According to r2SCAN+D4, Se₂IBr₂Cl (space group R3, no. 146) has a formation energy of 0.0 eV/atom.
According to r2SCAN+rVV10, DyBO₃ (space group Ama2, no. 40) has a volume of 12 Å³/atom.